DFT results

Na3CrH6 (#148); HSE06 (remark: doubtful); orientationally averaged effective hole mass (harmonic average) 1.511 mₑ
Ta2Tl (#139); MACE-MPA-0 (machine-learned potential); V/N 18.9 A^3/atom
Al4NAs2Bi (#82); SevenNet-l3i5 (machine-learned potential); lowest q = 0 optical phonon frequency ν_opt (minus sign if imaginary) 72.92 cm-1
CuGePS (#160), shear strain of +2.25% between the [1-100] and [11-20] directions; HISS (remark: doubtful); calculated bandgap energy 0.85 eV